Simulation summary

TaNbC2 [P-6m2], P-6m2 chemical order, 33% hetero-pairs
functional: DFT (PBE)
remark: doubtful
near-Fermi-level density of states (DOS, window half-width ≈ 0.4 eV): 0.449 states/eV per atom

Sr2ZrTiO6 [Amm2]
functional: DFT (PBE)
enthalpy of formation: -3.21 eV atom⁻¹

Pb4SnSe5 [I4/mmm], +2.4% biaxial (001) strain at constant perpendicular cell length
functional: SevenNet-l3i5 (machine-learned potential)
energy difference ΔE with respect to the unstrained lattice: 11.77 meV atom⁻¹
mean in-plane stress σ∥ (positive = tensile): 2.475 GPa

PdFe2Co [P3m1], on the lattice of MnFe2Co
functional: DFT (PBEsol)
remark: doubtful
net spin moment: 0.22 μB per atom

β-Si3N4 [P63/m], -1% biaxial strain in the (10-10) plane
functional: PW91
hole eff. mass (directional harmonic avg.): 1.008 m_e

MoPt [P-6m2], at the lattice parameters of MoRu
functional: DFT (PBEsol)
near-Fermi-level density of states (DOS, window half-width ≈ 0.2 eV): 0.712 states/eV per atom
mean Fermi velocity ⟨vF⟩: 5.977 10⁵ m/s

Ga3Al3N4P2 [Cm], -3.6% biaxial (001) strain at constant perpendicular cell length
functional: DFT (PBEsol)
near-Fermi-level density of states (DOS, window half-width ≈ 0.4 eV): 0.040 states/eV per atom
energy difference ΔE with respect to the unstrained lattice: 37.62 meV atom⁻¹
mean in-plane stress σ∥ (positive = tensile): -13.23 GPa

In2AlP3 [Cc]
functional: DFT (PBEsol)
enthalpy of formation: -0.33 eV atom⁻¹

Hf [Ibam]
functional: PET-OMat-S (machine-learned potential)
energy relative to hcp: 41.58 meV atom⁻¹

hcp ruthenium metal [P63/mmc], under biaxial strain of +1.5% in the (10-10) plane
functional: r2SCAN meta-GGA
near-Fermi-level density of states (DOS, window half-width ≈ 0.2 eV): 0.817 states/eV per atom
mean Fermi velocity ⟨vF⟩: 6.488 10⁵ m/s
energy difference ΔE with respect to the unstrained lattice: 12.95 meV atom⁻¹
mean in-plane stress σ∥ (positive = tensile): 10.03 GPa

Si5C3Ge2 [I-4m2], +1.2% uniaxial strain along [001]
functional: DFT-LDA
near-Fermi-level density of states (DOS, window half-width ≈ 0.2 eV): 0.231 states/eV per atom

HfZrSnSiO8 [Pmmm], [010]–[100] shear strain: +2.25%
functional: DFT (PBEsol)
energy difference ΔE with respect to the unstrained lattice: 2.470 meV atom⁻¹
σ_shear: 3.078 GPa

Hg5S3Se2 [I-4m2], on the lattice of Cd5S3Se2
functional: r2SCAN meta-GGA
calculated band-gap energy: 0.00 eV

Cd3S2Te [P3m1], under biaxial strain of -2% in the (0001) plane
functional: DFT-LDA
wavenumber of the lowest-lying optical phonon at the Brillouin zone centre (negative if imaginary): 28.05 1/cm

AgCuAl2 [Imm2]
functional: r2SCAN meta-GGA
near-Fermi-level density of states (DOS, window half-width ≈ 0.2 eV): 0.231 states/eV per atom
mean Fermi velocity ⟨vF⟩: 9.337 10⁵ m/s

indium tantalate (InTaO4) [Cmmm]
functional: PBE0@PBE
calculated band-gap energy: 5.01 eV